First-principles data

r²SCANh predicts that hexagonal close-packed Ru has a Debye temperature of 590 K. When it is measured, the Debye temperature is 600 K (0 K).
HSE06 predicts that Eu [No. 229] has a Debye temperature of 121 K. As measured, Eu (phase not stated) has a Debye temperature of 118 K (from elastic constants, at 0 K).